{"formula": "MgAl2B6", "sg": "R-3m", "xc": "DFT-r2SCAN", "calculated band gap [eV]": 0.00}
{"formula": "rhombohedral In3GaPSb3", "sg": "R3m", "case": "at 0.5 GPa", "xc": "HSEsol", "calculated band gap [eV]": 0.00}
{"formula": "orthorhombic TiRhPdCu", "sg": "Pmmm", "xc": "DFT-HSE06", "calculated band gap [eV]": 0.00}
{"formula": "K2CN2", "sg": "C2/m", "xc": "DFT-HSE06", "calculated band gap [eV]": 4.46}
{"formula": "CoPdSn4", "sg": "P4/mmm", "xc": "mBEEF", "calculated band gap [eV]": 0.00}
{"formula": "monoclinic Mg2Nb2Se7", "sg": "C2/m", "xc": "HISS+SOC", "calculated band gap [eV]": 1.04}
{"formula": "Cs2AgCl", "sg": "P4/mmm", "xc": "GW (G₀W₀@r2SCAN)", "calculated band gap [eV]": 1.97}
{"formula": "trigonal BaSrZn2SiAl", "sg": "P3m1", "xc": "vdW-DF2", "calculated band gap [eV]": 0.00}